Simulation summary

A Ta interstitial defect (Ta_{i}) in Al8SbAs7 (F-43m, #216) (chemically ordered alloy) was studied in DD-RSH-CAM, where its closest tantalum–aluminum distance, charge state +2 equals 2.70 Å, its closest tantalum–aluminum distance, charge state +1 equals 2.63 Å and its closest tantalum–aluminum distance, charge state 0 equals 2.57 Å.